Calculated properties

Task: estimate the rev-vdW-DF2+SOC result for Ni5FeCo4 [P4/mmm].
Answer: net spin moment 1.25 Bohr magnetons per atom

Q: What does DFT-HSE06 give for Fe2Ir5Si [Pbam] (remark: not the ground state)?
A: The net spin moment is 1.20 Bohr magnetons per atom.